Calculated properties

At the r²SCAN ΔSCF level, a Zn atom (neighbours O at 1.96, 1.97, 1.97 and 2.00 Å; nearest metal Ga at 2.76 Å) in low-density amorphous structure of InGaZnO4 at 5.24 grams per cubic centimetre (pristine structure from quench run 2) (remark: not checked against measurements; a learned potential made the glass) shows a Zn 2p chemical shift in binding energy, referenced to the average of all Zn sites in the defect-free film of 0.11 eV.